First-principles data

* Au32N (Pm-3m, cubic), spin polarization neglected: r2SCAN meta-GGA formation energy 0.13 eV atom⁻¹
* Li2ZnGeTe4 (I-4, tetragonal): HSE06+D3 magnetic moment 0.00 Bohr magnetons per atom
* YSc3O6 (Ibca, orthorhombic): r2SCAN meta-GGA bulk modulus 171 GPa
* Bi2SbTe3 (P-3m1, trigonal): r2SCAN+D4 theoretical density 7.40 g/cm^3, decomposition energy ΔEd (compound minus competing phases) 11 meV atom⁻¹, DOS(EF) 0.02 per eV per atom
* Na15Ba12WAs16 (P1, triclinic): r2SCAN+rVV10 site magnetic moment (max.) 0.41 Bohr magnetons, magnetisation μ0M 0.00 T, lowest energy among non-FM spin configurations, referenced to FM -2 meV per magnetic atom
* Sc5Hf5Si6 (Amm2): a learned potential, on slabs that it relaxed and DFT didn't weighted surface energy ⟨γ⟩ from the Wulff construction (slabs optimised with an ML potential, not with DFT) 2.04 J/m2, area fraction of the dominant facet family in the Wulff shape (MLIP-relaxed slabs, no DFT relaxation) 20 %, equilibrium morphology flatness from MLFF-optimised slabs without DFT re-optimisation 1.202, elongation of the Wulff construction from slabs optimized with a machine learning interatomic potential but not with DFT 1.01, Wulff shape sphericity (MLIP-relaxed slabs, no DFT relaxation) 0.96
* La3Au3Sb4 (I-43d, cubic): r2SCAN meta-GGA minimum site-exchange energy of two unlike atoms 3.69 eV
* Sm2SeS2 (Immm): r2SCAN+rVV10 theoretical density 5.03 g/cm^3, decomposition energy ΔEd (compound minus competing phases) 63 meV atom⁻¹
* CaNiGa4 (Cmcm, orthorhombic): DFT-LDA formation energy -0.50 eV atom⁻¹
* Ba2Ta2O7 (Cmcm, orthorhombic): r2SCAN meta-GGA theoretical density 7.64 g/cm^3, decomposition energy ΔEd (compound minus competing phases) 14 meV atom⁻¹, E_coh 6.92 eV atom⁻¹
* Sc3InS6 (R3, rhombohedral): r2SCAN meta-GGA (remark: no self-trapped carrier was found) STH binding energy 0.00 eV
* TiTa4W3(010) surface (Pmmm, orthorhombic): DFT (PBEsol) γ_surf 2.92 J/m2
* WMoSi4(110) surface (P4/mmm, tetragonal): RPBE (remark: on (110), next to W, at a higher saddle than the lowest, with the bond at 1.21 Å) ETS for N2 dissociation in RPBE 0.904 eV
* V3W2O12 (Pbcn): r2SCAN+U formation energy -2.25 eV atom⁻¹
* Cs3AlTe3 (P21/c, monoclinic): HSE06 hybrid DFT calculated Eg^dir 3.12 eV, calculated band gap in the presence of spin-orbit coupling 2.93 eV
* Hf2Ni3Si4 (Cmce, orthorhombic): r2SCAN meta-GGA average energy of a set of vacancies 1.49 eV
* Li2MnSiS4 (I-4, tetragonal): r2SCAN meta-GGA magnetic moment 0.00 Bohr magnetons per atom
* Co5Ga (C2/m, monoclinic): r2SCAN meta-GGA theoretical density 8.94 g/cm^3, E_coh 4.41 eV atom⁻¹, DOS(EF) 0.70 per eV per atom
* CaGaSn (P63/mmc), (10-13) surface: r2SCAN meta-GGA (remark: perhaps lowered by a distortion) γ_surf 0.79 J/m2
* K2SnTe3 (Cmce, orthorhombic): r2SCAN meta-GGA (remark: no self-trapped carrier was found) STH binding energy 0.00 eV
* MgCoO3 (Cmcm): r2SCAN meta-GGA theoretical density 5.06 g/cm^3, decomposition energy ΔEd (compound minus competing phases) 108 meV atom⁻¹, E_coh 4.77 eV atom⁻¹
* Li3V5O10 (P-1, triclinic): r2SCAN+U G-modulus 69 GPa, tensile modulus 167 GPa
* CaTe3 (P-421m), (100) surface: r2SCAN meta-GGA ionisation energy 5.54 eV
* Zr5GaSn3(10-10) surface (P63/mcm, hexagonal): DFT (PBEsol) γ_surf 1.56 J/m2